{"compound": "MgZnCdS2Se", "space_group": "Cc", "method": "DFT-LDA", "remark": "doubtful: it includes the strain energy of another functional's geometry", "ΔE_mix vs. Cmc21 Mg2CdS2Se and Cmc21 Zn2CdS2Se [meV/atom]": 4.001}